Calculated properties

| formula | space group | method | remark | net magnetization [μ_B/atom] |
|---|---|---|---|---|
| BaSn2(OH)6 | #148 | r2SCAN meta-GGA | - | 0.00 |
| Mg2Fe3GeSi2N8 | #81 | r2SCAN meta-GGA | the magnetic order is undecided | 0.25 |
| CsBa2Pd2Si15 | I-4 | r2SCAN meta-GGA | - | 0.00 |
| C40 niobium disilicide | #180 | r2SCAN meta-GGA | - | 0.00 |
| Nb2VO4 | #8 | r2SCAN+U | - | 0.00 |
| TiMoRu2 | #225 | DFT (PBEsol) | - | 0.00 |
| MgSc3Ti9N14 | #146 | r2SCAN meta-GGA | - | 0.00 |
| Cu4ZnTa2SbO12 | #1 | r2SCAN+U | - | 0.00 |
| Ta2Fe2SnTe | P-4m2 | r2SCAN+rVV10 | - | 0.00 |
| Nb2SiTe2 | #139 | vdW-DF-cx | - | 0.00 |
| LaMgPd2 | Fm-3m | r2SCAN meta-GGA | - | 0.00 |
| In4TeSe2 | Pnnm | r2SCAN+rVV10 | - | 0.00 |
| PbLaSn2GeP3S12 | #1 | SCAN | - | 0.00 |
| CsLu2TaO6 | C2/m | r2SCANh | - | 0.00 |
| CaHf4TiCo4PtSb6 | P3m1 | r2SCAN meta-GGA | - | 0.00 |
| PrZn3P3 | #194 | r2SCAN meta-GGA | 4f moments left out | 0.00 |
| bismuth antimonide (BiSb) | #51 | r2SCAN+rVV10 | - | 0.00 |
| In4Bi3Sb | #99 | r2SCAN+rVV10 | - | 0.00 |
| Ca2CrRe2O12 | #60 | r2SCAN meta-GGA | - | 0.00 |
| MgIrSbS3 | #4 | r2SCAN+rVV10 | - | 0.00 |
| Ti2B2C | Cmcm | r2SCAN meta-GGA | - | 0.00 |
| K8LiTe | #160 | r2SCAN meta-GGA | the magnetic order is undecided | 0.03 |
| CsCdBr2Cl | P4/mmm | r2SCAN meta-GGA | - | 0.00 |
| rhodonite (MnSiO3) | P-1 | r2SCAN+U | the magnetic order is undecided | 0.20 |